Computed values

GGA-PBEsol gives LiInTe2 [R3m] (-1% biaxial strain in the (0001) plane) a length of lattice vector a of 4.462 Å, a c of 21.89 Å, a ρ of 4.975 g/cm^3, a mean NN distance of 2.692 Å, a shortest center-to-vertex distance in the In coordination polyhedron of 2.674 Å and a d_max from In to its first coordination shell of 2.878 Å. Measurements on unstrained LiInTe2 (tetragonal, I-42d) find a density of 4.87 g/cm³.
rVV10 predicts that S2SeSn4Te [Pm, #6] ((001) plane strained biaxially by +2.4%) has a length of lattice vector a of 4.812 Å, a lattice constant b of 4.326 Å, a c of 11.52 Å, a ρ of 5.164 g/cm^3, a mean NN distance of 2.750 Å and a shortest center-to-vertex distance in the S coordination polyhedron of 2.669 Å.
GGA-PBEsol predicts that indium gallium aluminum nitride (In2Ga2AlN5) [Imm2, #44] ((001) plane strained biaxially by +1%) has a length of lattice vector a of 3.316 Å, a lattice constant b of 16.62 Å, a c of 4.632 Å, a ρ of 6.063 g/cm^3, a mean NN distance of 1.973 Å and a shortest center-to-vertex distance in the Al coordination polyhedron of 1.902 Å.
GGA-PBEsol gives matlockite (ClFPb) ((001) plane strained biaxially by -1.5%) a length of lattice vector a of 4.000 Å, a c of 7.329 Å, a ρ of 7.409 g/cm^3, a mean NN distance of 2.683 Å, a shortest center-to-vertex distance in the Cl coordination polyhedron of 3.028 Å and a d_max from Cl to its first coordination shell of 3.544 Å. In experiments on unstrained ClFPb (tetragonal, P4/nmm), the density is 7.05 g/cm³ (298 K). In experiments on unstrained ClFPb (matlockite, P4/nmm), a = 4.106, c = 7.226 Å.
GGA-PBEsol gives scandium copper gallium oxide (ScCu2GaO4) [P-3m1, #164] (-1.6% uniaxial deformation along [0001]) a length of lattice vector a of 3.111 Å, a c of 11.21 Å, a ρ of 5.403 g/cm^3, a mean NN distance of 1.869 Å, a shortest center-to-vertex distance in the Ga coordination polyhedron of 2.029 Å and a d_max from Ga to its first coordination shell of 2.029 Å.
LDA gives molybdenum tantalum niobium oxide (Mo2TaNbO8) [Cmm2, #35] ((001) plane strained biaxially by -3%) a length of lattice vector a of 6.668 Å, a lattice constant b of 6.681 Å, a c of 5.857 Å, a ρ of 7.558 g/cm^3, a mean NN distance of 1.941 Å and a shortest center-to-vertex distance in the O coordination polyhedron of 1.878 Å.
rev-vdW-DF2 predicts that tantalum tin platinum sulfide (TaSnPtS6) [P3m1, #156] (-1% uniaxial deformation along [1-100]) has a length of lattice vector a of 3.513 Å, a c of 17.00 Å, a ρ of 6.242 g/cm^3, a mean NN distance of 2.479 Å, a shortest center-to-vertex distance in the Pt coordination polyhedron of 2.387 Å and a d_max from Pt to its first coordination shell of 2.394 Å.
r²SCAN gives AlAs3Ga3P [Cm, #8] ((010) plane strained biaxially by +0.8%) a length of lattice vector a of 13.27 Å, a lattice constant b of 3.957 Å, a c of 6.929 Å, a ρ of 4.560 g/cm^3, a mean NN distance of 2.419 Å and a shortest center-to-vertex distance in the As coordination polyhedron of 2.441 Å.
GGA-PBE predicts that ordered W0.5Mo0.5N [Imm2, #44] has a length of lattice vector a of 2.872 Å, a lattice constant b of 5.758 Å, a c of 14.94 Å, a ρ of 12.41 g/cm^3, a mean NN distance of 2.179 Å and a shortest center-to-vertex distance in the N coordination polyhedron of 2.165 Å.
r²SCAN predicts that Cd3BiPAs2 [P-6m2] has a length of lattice vector a of 4.694 Å, a c of 11.16 Å, a ρ of 5.669 g/cm^3 and a mean NN distance of 2.631 Å.
r²SCAN predicts that aluminum gallium nitride (AlGa2N3) [Imm2, #44] (at p = 8 GPa) has a length of lattice vector a of 3.116 Å, a lattice constant b of 9.347 Å, a c of 4.401 Å, a ρ of 5.401 g/cm^3, a mean NN distance of 1.884 Å and an average distance from the N site to its 4 nearest neighbors of 1.908 Å.
GGA-PBEsol predicts that Cr3Si (trichromium silicide) [Pm-3n, #223] has a length of lattice vector a of 4.464 Å, a ρ of 6.870 g/cm^3, a mean NN distance of 2.298 Å, a shortest center-to-vertex distance in the Si coordination polyhedron of 2.496 Å and a d_max from Si to its first coordination shell of 2.496 Å. Experiment gives it a = 4.555 Å (A15) and a density of 6.45 g/cm³.
GGA-PBEsol predicts that GeIn2O7Si [Cm, #8] ((010) plane strained biaxially by -1%) has a length of lattice vector a of 6.524 Å, a lattice constant b of 8.869 Å, a c of 4.797 Å, a ρ of 5.410 g/cm^3, a mean NN distance of 1.761 Å and a shortest center-to-vertex distance in the O coordination polyhedron of 1.606 Å.
rev-vdW-DF2 gives WReTe4 [P-6m2] (at 4 GPa) a length of lattice vector a of 3.503 Å, a c of 13.33 Å, a ρ of 10.32 g/cm^3, a mean NN distance of 2.712 Å and an average distance from the W site to its 6 nearest neighbors of 2.728 Å.
PBE+U predicts that CsCrNb2O7 [Pmc21] has a length of lattice vector a of 11.34 Å, a lattice constant b of 5.231 Å and a c of 5.469 Å.
PBE+D3(BJ) gives PtS2 [P-3m1] (+1% biaxial strain in the (0001) plane) a length of lattice vector a of 3.619 Å, a c of 4.578 Å, a ρ of 8.288 g/cm^3, a mean NN distance of 2.404 Å, a shortest center-to-vertex distance in the S coordination polyhedron of 2.404 Å and a d_max from S to its first coordination shell of 2.404 Å. Measurements on unstrained PtS2 (CdI2 type (C6), P-3m1) find a = 3.54, c = 5.02 Å. Measurements on unstrained PtS2 (P-3m1) find a density of 7.66 g/cm³ (298 K).